Formula & Space group & Case & Functional & Remark & Result \\
\hline
4H-SiC & P63mc & Mg on Si's site next to Ti on Si's site, in its lowest form at each charge & r²SCAN & not checked against measurements & relaxation volume in charge state -1 with the Fermi level at the valence band maximum 12.9 Å^3; relaxation volume ΔV$_{rel}$ of the -1 charge state, Fermi energy at the conduction band edge 12.5 Å^3; strain derivative of the defect formation energy, dE_f/dε, for biaxial tension in the (001) plane, q = -1, E$_{F}$ at the VBM -292 meV/%; dE_f/dε for uniaxial stress ∥ [100] (ε > 0 in tension, q = -1, E$_{F}$ = E$_{VBM}$, min. over orientations) -160 meV/%; maximum strain derivative of the defect formation energy over orientations, uniaxial tension along [100], charge state -1, Fermi level at the VBM -94 meV/% \\
argutite (GeO$_{2}$) & - & Cu$_{i}$ center, in the most stable geometry along its diffusion pathway & GGA-PBEsol & a rival form or path lies close; not checked against measurements & relaxation volume in charge state +1 with the Fermi level at the valence band maximum 13.8 Å^3; relaxation volume ΔV$_{rel}$ of the +1 charge state, Fermi energy at the conduction band edge 22.0 Å^3 \\
CoSi & P2$_{1}$3 & I bound to the Si vacancy, I coordinated by 7 Co and 6 Si & r²SCAN & rough, from a coarse k-mesh & defect relaxation volume 11.4 Å^3 \\
corundum (Al$_{2}$O$_{3}$) & - & Y$_{Al}$–Cl$_{O}$ pair, most favourable atomic arrangement for each defect charge & r²SCAN & not checked against measurements & relaxation volume in charge state +2 with the Fermi level at the valence band maximum 24.9 Å^3; relaxation volume ΔV$_{rel}$ of the +2 charge state, Fermi energy at the conduction band edge 40.8 Å^3 \\